* WS2 (tungsten disulfide), two-dimensional structure: PBE0@PBE ionisation energy 6.28 eV
* PbO, sheet, on the lattice of SnO: GGA-PBE ionisation energy 4.83 eV
* MoO3, sheet: GGA-PBEsol ionisation energy 8.53 eV
* GeSb2Se4, two-dimensional structure, both in-plane lattice constants changed by -2%: DFT-LDA (remark: doubtful) ionisation energy 5.70 eV
* BiScSTe2, two-dimensional structure: GGA-PBE (remark: doubtful) ionisation energy 4.85 eV
* WMoO6, sheet, +1.5% biaxial strain in its plane: DFT-LDA (remark: doubtful) ionisation energy 8.40 eV
* Hf2ZrS6, two-dimensional structure, both in-plane lattice constants changed by +2%: rev-vdW-DF2 ionisation energy 6.70 eV
* In3GaSe3S, two-dimensional structure, both in-plane lattice constants changed by +2.4%: revPBE+D3(BJ) ionisation energy 5.89 eV